First-principles data

Calculations on Nb2Ga3Ge [C2/m] with DFT-r2SCAN yield a resistivity–mean free path product along the worst axis of 44.8 ×10⁻¹⁶ Ω m².
With DFT-r2SCAN, we obtain for Ba2Zn4In3Ga [P-4m2, #115] a L* value of 78, an a* coordinate in CIELAB color space of 2, a CIELAB b* (+ yellow, − blue) of 0.00 and a metric chroma C*_ab of 2.
Calculations on TiP4 [C2/c, #15] with DFT-r2SCAN yield a ΔH_f of -0.48 eV atom⁻¹.
With DFT-HSE06, we obtain for RaLa2Cr2O7 [I4/mmm, #139] a size of the largest magnetic moment inside any chromium atomic sphere of 2.42 μB.
With DFT-r2SCAN, we obtain for YNi2Al [Pmmn, #59] a ΔH_f of -0.53 eV atom⁻¹.
With r2SCAN+rVV10 shifted to the HSE06 gap, we obtain for TaHTe2 [R3m] a long-wavelength refractive index of 3.46, an electronic dielectric constant of 12.0, a real part of the complex refractive index at 589 nm of 4.07, an optical anisotropy Δn in the long-wavelength limit of 0.307, a Δn(589 nm) of 0.578 and a direct optical absorption onset E_onset at 1 μm⁻¹ of 2.32 eV.
Calculations on Fe3Co4Pt [P4/mmm, #123] with DFT-r2SCAN yield a real dielectric function ε_1(633 nm) of -5.5 and an imaginary part of the relative permittivity at 633 nm of 22.
Calculations on the 119Sn Mössbauer spectrum of Ca3Sn4 [Immm] with DFT-r2SCAN yield a mean IS (vs. CaSnO3 or SnO2) of 2.09 mm/s.
With r2SCAN+rVV10, we obtain for Tl2CuS6 [C2/c, #15] a ⟨q_Bader⟩(Tl) of 0.64 e, a ⟨q_Bader⟩(Cu) of 0.59 e and a ⟨q_Bader⟩(S) of -0.31 e.
Calculations on Na2Gd2MgSi4O12F2 [P21/c] with DFT-HSE06 yield a calculated energy band gap of 6.91 eV.
With r2SCAN+U+rVV10, we obtain for FeGe2F6 [C2/c, #15] a ⟨q_Bader⟩(Fe) of 1.60 e, a ⟨q_Bader⟩(Ge) of 1.51 e and a ⟨q_Bader⟩(F) of -0.77 e.
Calculations on LaMgGeSi [I41/amd, #141] with DFT-r2SCAN yield a d_NN(Ge–Si) of 2.38 Å, a d_NN(Mg–Ge) of 2.81 Å and a d_NN(La–Si) of 3.16 Å.
With r2SCAN+rVV10, we obtain for NbTeSe2 [P2/m, #10] a hyperbolic window width of 0.32 eV and an average interband dielectric loss factor ε″ over the 800–2500 nm band of 24.
Calculations on Ti5ZnIn2 [I4/mmm] with DFT-r2SCAN yield a plasma energy ħω_p of 2.66 eV, a Fermi velocity v_F (rms) of 2.25 ×10⁵ m/s, a λ × ρ_0 of 19.2 ×10⁻¹⁶ Ω m², a min. plasma freq. of 1.57 eV, a maximum plasma frequency of 3.07 eV and a resistivity × MFP along the best axis of 15.2 ×10⁻¹⁶ Ω m².
With DFT-r2SCAN, we obtain for PtAgAu2 [P4/mmm, #123] a Fermi-level density of states of 0.39 per eV per atom.
With DFT-HSE06, we obtain for sodium hexafluoroscandate [P21/c, #14] a calculated energy band gap of 9.33 eV.
With r2SCAN shifted to the HSE06 gap, we obtain for NdMnAsO [P4/nmm, #129] a long-wavelength refractive index of 2.93, an electronic dielectric constant of 8.58, a real part of the complex refractive index at 589 nm of 3.35, an optical anisotropy Δn in the long-wavelength limit of 0.308, a Δn(589 nm) of 0.324 and a direct optical absorption onset E_onset at 1 μm⁻¹ of 1.75 eV.
With DFT-r2SCAN, we obtain for Nb5Ir [Cmmm, #65] an electron occupation of the 4d subshell per niobium atom of 4.2, a normalized first moment of the occupied Nb 4d projected density of states about E_F of -2.14 eV, an electron occupation of the 5d subshell per iridium atom of 7.7 and a normalized first moment of the occupied Ir 5d projected density of states about E_F of -3.74 eV.
With DFT-r2SCAN, we obtain for In3Ga4Sn4 [Amm2, #38] a real dielectric function ε_1(633 nm) of -44 and an imaginary part of the relative permittivity at 633 nm of 23.
Calculations on LiSr2CeSe4 [P2/m, #10] with r2SCAN+rVV10 yield an electron occupation of the 5d subshell per cerium atom of 1.8, an electron occupation of the 4f subshell per cerium atom of 1.2, a Ce 4f-band center vs. VBM (occupied states) of -0.24 eV, an electron occupation of the 4p subshell per selenium atom of 5.1 and a Se 4p-band center vs. VBM (occupied states) of -2.59 eV.
Calculations on Ni2CrTe3 [P21/m, #11] with r2SCAN+rVV10 yield a 46 component of the elastic stiffness tensor in Voigt notation of 9.9 GPa.
Calculations on LiSbTe3O12 [P2, #3] with DFT-r2SCAN yield an electric field gradient V_zz at Li of -0.128 ×10²¹ V/m², an electric field gradient asymmetry η at the lithium nucleus of 0.25, a Li quadrupolar coupling constant C_Q (absolute value) of 0.124 MHz, a highest NQR transition frequency for Li of 0.062 MHz, an electric field gradient V_zz at Sb of -5.57 ×10²¹ V/m² and an electric field gradient asymmetry η at the antimony nucleus of 0.07.
Calculations on CoPd3Te8 [C2/m] with r2SCAN+rVV10 yield a ΔH_f of -0.31 eV atom⁻¹.
Calculations on VMo [Imma] with DFT-r2SCAN yield an electric field gradient V_zz at V of -0.50 ×10²¹ V/m², an electric field gradient asymmetry η at the vanadium nucleus of 0.15, a V quadrupolar coupling constant C_Q (absolute value) of 0.627 MHz, a highest NQR transition frequency for V of 0.134 MHz, an electric field gradient V_zz at Mo of 1.35 ×10²¹ V/m² and an electric field gradient asymmetry η at the molybdenum nucleus of 0.95.